Computed values

crystal, space group, method, heat of formation [eV per atom]
indium gallium nitride (InGaN2), #164, PET-OMat-S (machine-learned potential), 0.03
In2AlGa5P6As2, Pm, PET-MAD-S 1.6 (machine-learned potential), -0.46